DFT results

Within r2SCAN+rVV10, an F atom (bonded to C; one of 7 alike) of intact adsorbed octafluorocyclobutane on bare, unpassivated (0001) surface of the α polymorph of Al₂O₃ (coverage 0.73 per nm²) is found to have a bond length F-C of 1.34 Å and a height above the adsorbate-free surface's top heavy atom of 4.7 Å.